First-principles data

With optB86b-vdW, we obtain for single-layer ZrS<sub>2</sub> stacked on polar single-layer CuBiP<sub>2</sub>S<sub>6</sub> (√3×√3-on-1×1 heterostructure, rotation angle θ = 30°, misfit strain in the polar layer, which is polarized toward the ZrS<sub>2</sub> on its Cu-containing side) (remark: not checked against measurements; this method probably binds layers somewhat too strongly) an E<sub>b</sub> of 21.69 meV/Å^2. Calculations on a Cl atom (bonded to 3 F, and to O of the surface) of intact adsorbed ClF3 on bare, unpassivated (-111) surface of the monoclinic polymorph of ZrO<sub>2</sub> (θ = 0.75 nm⁻²) with PBEsol ΔSCF on r2SCAN+rVV10 geometries (remark: not checked against measurements; at best metastable, as a reacted form is lower; less sure, as electrons probably drifted into a level that the hole pulls down) yield a chlorine 2p3/2 core-electron binding energy shift (ΔCEBE) from Cl bonded to 3 F in gaseous ClF<sub>3</sub> of -4.38 eV. With r2SCAN+rVV10, we obtain for a shorted MIM capacitor with a wurtzite Al<sub>0.67</sub>Sc<sub>0.33</sub>N(0001) dielectric and Al(111) electrodes (8 cation planes thick, ordered alloy with zigzag chains of the rarer cation, fcc Al strained to fit the film, abrupt single-domain model, polarized from bottom to top, with one N vacancy in the layer of cation plane 6 from the bottom, one per 55 Å², neutral cell, planes counted from the interface that the polarization points away from) (remark: not checked against measurements; an electrode reconstructed) an average cation Bader charge in cation layer 1 of 2.22 e, an average cation Bader charge in cation layer 2 of 2.23 e, an average cation Bader charge in cation layer 3 of 2.23 e, an average cation Bader charge in cation layer 4 of 2.23 e, an average cation Bader charge in cation layer 5 of 2.12 e and an average cation Bader charge in cation layer 6 of 2.07 e. With r2SCAN on r2SCAN+rVV10 geometries, we obtain for a C atom (bonded to O and 2 C) of intact adsorbed acetylacetone (enol) on bare GaN(10-10) (coverage 1.01 per nm²) (remark: at best metastable, as a reacted form is lower) a ground-state partial charge on C from Bader analysis of 0.79 e.